Simulation summary

According to HSE, a Si dangling bond (backed by three N) with added OH near the interface of Si3N4 on the polar faces of GaN (1.0 Å into the amorphous Si3N4 from interface 2, the N face, (000-1), of GaN against Si3N4) (remark: one site in one model; the site was built around H, so may be tight; a lower structure may be missing; not checked against measurements) has a passivation reaction energy (negative if exothermic) exchanging atoms with O2 molecules and H2 molecules (Fermi level at mid-gap of GaN) of -3.70 eV and a passivation reaction energy (negative if exothermic) from H2O, releasing 1/2 H2 (Fermi level at mid-gap of GaN) of -1.09 eV.
At the r²SCAN level, a Si dangling bond (backed by three O) with added OH near the interface of SiO2 on Si(110) (4.3 Å into the amorphous SiO2 from interface 2) (remark: one site in one model; the site was built around H, so may be tight; a lower structure may be missing; not checked against measurements) shows a passivation reaction energy (negative if exothermic) exchanging atoms with O2 molecules and H2 molecules (Fermi level at mid-gap of Si) of -5.41 eV and a H$_{2}$O passivation energy E$_{pass}$ with 1/2 H$_{2}$ evolved (E$_{F}$ = E$_{v}$ + E$_{g}$/2 of Si, exothermic if negative) of -2.92 eV.
At the r²SCAN level, a Si dangling bond (backed by one Ge, one O and one Si) with added OH near the interface of HfO2/SiO2 on Si0.75Ge0.25(001) strained to Si (depth 0.6 Å in Si$_{0.75}$Ge$_{0.25}$ from interface 1, upper Si$_{0.75}$Ge$_{0.25}$(001)/SiO$_{2}$ interface) (remark: one site in one model; the site was built around H, so may be tight; a lower structure may be missing; not checked against measurements) shows a passivation reaction energy (negative if exothermic) exchanging atoms with O2 molecules and H2 molecules (Fermi level at mid-gap of Si0.75Ge0.25) of -4.49 eV and a passivation reaction energy (negative if exothermic) from H2O, releasing 1/2 H2 (Fermi level at mid-gap of Si0.75Ge0.25) of -2.00 eV.
At the HSE level, a Si dangling bond (backed by three Si, a centre of the Pb family) with added OH near the interface of Si$_{4}$O$_{5}$N$_{2}$ on (001) silicon (0.9 Å deep in Si, measured from interface 1) (remark: one site in one model; the site was built around H, so may be tight; a lower structure may be missing; not checked against measurements) shows a passivation reaction energy (negative if exothermic) exchanging atoms with O2 molecules and H2 molecules (Fermi level at mid-gap of Si) of -3.40 eV and a H$_{2}$O passivation energy E$_{pass}$ with 1/2 H$_{2}$ evolved (E$_{F}$ = E$_{v}$ + E$_{g}$/2 of Si, exothermic if negative) of -0.78 eV.